First-principles data

Q: What does r²SCAN+rVV10 give for ordered Mg0.25Hg0.75Se [P-43m, No. 215]?
A: The computed band gap is 0.3 eV.

Task: estimate the r²SCAN+rVV10 result for Ba5P2O2 [Ima2, No. 46].
Answer: energy above hull 20 meV/atom, cohesive energy 4.61 eV/atom and density 4.69 g/cm³

Q: What does DFT-r2SCAN give for CdBeO2 [Pna2_1, No. 33] (remark: without LO-TO splitting)?
A: The top optical phonon is 797 cm-1.

Task: estimate the DFT-r2SCAN result for Ag2GeSiS4 [Pmn2_1, No. 31].
Answer: largest clamped film e31f 0.74 C/m² and largest harvesting figure 2.1 GPa

Q: What does DFT-r2SCAN give for YSc3O6 [Ia-3, No. 206]?
A: The electronic permittivity is 4.15, the ionic permittivity is 12.9, the refractive index is 2.04, the birefringence is 0.000, the reflectance below the gap is 0.117 and the electronic polarisability is 15.4 Å³ per formula unit.

Task: estimate the r²SCAN+rVV10 result for BaSrCa2S4 [Imma] (remark: without LO-TO splitting).
Answer: top optical phonon 268 cm-1

Q: What does DFT-r2SCAN give for SrSnB2S6 [R-3, No. 148]?
A: The isochoric specific heat at 298 K is 0.484 J/(g K).

Task: estimate the r²SCAN+U and HSE06 result for Sr2Co(OH)6 [P2_1/c, No. 14].
Answer: highest polar longitudinal frequency 3718 cm-1

Task: estimate the DFT-r2SCAN result for Cu2InAlSe3S [P1, No. 1].
Answer: refractive indices for light polarised (at θ = 37° from z and φ = −146° from x) 2.816, refractive indices for light polarised (at θ = 76° from z and φ = −36° from x) 2.839 and refractive indices for light polarised (at θ = 57° from z and φ = 63° from x) 2.865

Task: estimate the r²SCAN+U result for alpha-Ni2P2O7 (remark: without LO-TO splitting).
Answer: top optical phonon 1231 cm-1

Task: estimate the DFT-r2SCAN result for ordered Mg0.5Zn0.5O [Pmc2_1, No. 26].
Answer: band gap's slope at 300 K (by thermal expansion) -0.05 meV/K, band gap's zero point shift (by thermal expansion) -28 meV and band gap's shift at 300 K (by thermal expansion) -34 meV

Task: estimate the DFT-r2SCAN result for Cs4B9S9 [P-1, No. 2].
Answer: strongest infrared line 927 cm-1, strongest infrared line's intensity 998 km/mol, total infrared intensity 4530 km/mol and highest polar longitudinal frequency 1014 cm-1

Task: estimate the DFT-r2SCAN result for LaPd3S4 [Pm-3n].
Answer: vibrational free energy (50 K) 36 meV/atom, vibrational free energy (100 K) 32 meV/atom, vibrational free energy (200 K) 15 meV/atom, vibrational free energy (298 K) -13 meV/atom, vibrational free energy (600 K) -140 meV/atom and vibrational free energy (1000 K) -367 meV/atom

Task: estimate the r²SCAN + SOC result for electrons in Ca2Al(SO4)2ClF2·4H2O [I4/m, No. 87].
Answer: highest power factor over relaxation time (300 K) 3.0 ×10¹⁰ W/(m K² s), highest power factor over relaxation time (600 K) 8.3 ×10¹⁰ W/(m K² s) and highest power factor over relaxation time (900 K) 15 ×10¹⁰ W/(m K² s)

Q: What does DFT-r2SCAN give for Si5O(PO4)6 [R-3] (at 600 K)?
A: The lattice thermal conductivity within one 100 nm grain (a) is 3.7 W/(m K), the lattice thermal conductivity within one 100 nm grain (b) is 3.7 W/(m K) and the lattice thermal conductivity within one 100 nm grain (c) is 3.0 W/(m K).

Task: estimate the DFT-r2SCAN result for ordered ZnSe0.875S0.125 [F-43m, No. 216].
Answer: rms displacement along one axis at 298 K (Zn) 0.112 Å, rms displacement along one axis at 298 K (Se) 0.096 Å and rms displacement along one axis at 298 K (S) 0.095 Å